PET-OMat-S+D3(BJ) (machine-learned potential) run on Ba₃HfZrTiO₉ (P3m1, trigonal), biaxial ε_∥ = -1%, (0001) plane finished: strain energy = 2.888 meV per atom, average in-plane normal stress (+ tensile, − compressive) = -3.329 GPa
PBEsol run on AlBP₂ (P3m1, trigonal), +2% [11-20] uniaxial strain finished: strain energy = 3.442 meV per atom, uniaxial stress (tension positive) = 3.459 GPa
r2SCAN run on CdHgSTe (Pmm2, orthorhombic), +1.6% biaxial (001) strain at constant perpendicular cell length finished: strain energy = 4.984 meV per atom, average in-plane normal stress (+ tensile, − compressive) = 1.591 GPa
PBEsol run on YP₅ (P2₁/m, monoclinic), +1.6% [010] uniaxial strain, lateral dimensions fixed finished: strain energy = 2.628 meV per atom, uniaxial stress (tension positive) = 2.669 GPa
PET-OMAD-S (machine-learned potential) run on CsCl-type VRu, biaxial ε_∥ = -2%, (111) plane finished: strain energy = 13.53 meV per atom, average in-plane normal stress (+ tensile, − compressive) = -8.392 GPa
vdW-DF3-opt1 run on CsMg4PAs2 (P4/mmm), +2% biaxial strain in the (100) plane, other dimensions held finished: strain energy = 4.660 meV per atom, average in-plane normal stress (+ tensile, − compressive) = 1.413 GPa
rMS-RPBEl run on Re₄S₄Te₃Se (R3m, rhombohedral), +1% biaxial (0001) strain at constant perpendicular cell length finished: strain energy = 2.337 meV per atom, average in-plane normal stress (+ tensile, − compressive) = 1.819 GPa
rev-vdW-DF2 run on Li₃Cl₂At (Imm2, orthorhombic), biaxial ε_∥ = +2.4%, (001) plane finished: strain energy = 0.590 meV per atom, average in-plane normal stress (+ tensile, − compressive) = 0.144 GPa
r2SCAN run on Sr₂HfO₄ (Pbam, orthorhombic), biaxial ε_∥ = -3%, (001) plane finished: strain energy = 21.79 meV per atom, average in-plane normal stress (+ tensile, − compressive) = -8.074 GPa
rigid-ion Morse (force field) run on cubic BaZrO₃ (Pm-3m, cubic), +2% [001] uniaxial strain finished: strain energy = 5.850 meV per atom, uniaxial stress (tension positive) = 6.115 GPa
PBEsol run on ScAlN₂ (P4/mmm, tetragonal), biaxial ε_∥ = +2.4%, (001) plane finished: strain energy = 14.74 meV per atom, average in-plane normal stress (+ tensile, − compressive) = 9.540 GPa
r2SCAN run on chalcopyrite ZnSiP₂ (I-42d, tetragonal), -3% [110] uniaxial strain, lateral dimensions fixed finished: strain energy = 10.11 meV per atom, uniaxial stress (tension positive) = -5.855 GPa
r²SCAN+D3(BJ) run on TlGaSSe (P6₃mc, hexagonal), biaxial ε_∥ = +1.2%, (0001) plane finished: strain energy = 2.100 meV per atom, average in-plane normal stress (+ tensile, − compressive) = 1.056 GPa
HSE06 run on TaRu₅Si₄ (P4/mmm, tetragonal), +1.5% biaxial (110) strain at constant perpendicular cell length (remark: doubtful) finished: strain energy = 10.06 meV per atom
r2SCAN run on CaIrO3-type MgGeO₃, biaxial ε_∥ = -1%, (100) plane finished: strain energy = 2.770 meV per atom, average in-plane normal stress (+ tensile, − compressive) = -4.986 GPa
WC run on Na₂YBiTe₄ (P2/m, monoclinic), biaxial ε_∥ = +2%, (100) plane finished: strain energy = 3.695 meV per atom, average in-plane normal stress (+ tensile, − compressive) = 0.903 GPa